Simulation summary

Compound  Space group  System  Functional  Result
Rb2NiAs2  Cmcm  (100) surface, 6.8 Å film  GGA-PBEsol  VBM depth below vacuum 1.54 eV
ScFeSi  -  (100) film, about 10 Å thick (on the ordered crystal's own axes), with Mn for the outermost Fe  GGA-PBEsol  mean nearest-neighbor separation 2.450 Å; thickness d from the bottommost to the topmost atom 7.820 Å; substituent–host nearest-neighbor distance in the film 2.365 Å
Mn₂NbZr(110) surface  P4/mmm  film 4.3 angstroms in thickness  GGA-PBEsol  γ_surf 2.21 J m-2
Zn₂AgMg₅  Fmmm  neutral V_Mg (14-fold site), 32 atoms per supercell  DFT-LDA  average DOS within approximately ±0.4 eV of the Fermi level 0.321 states/eV per atom
NbTa₃Zr₂N₂  P4mm  -  PBEsol+DMFT  maximum PM-phase persistent d-shell moment 0.028 μ_B; maximum equal-time d-shell moment 1.717 μ_B; quasiparticle mass enhancement 1/Z 1.015
Mo₃WNbTa  P2₁/m  -  r²SCAN  closest atom–atom distance 2.699 Å
Ga₂Ru₃Mn  P2/m  -  PBEsol+DMFT  maximum PM-phase persistent d-shell moment 3.004 μ_B; maximum equal-time d-shell moment 3.294 μ_B
TiCu5  F-43m  -  HSE  calculated Eg 0.00 eV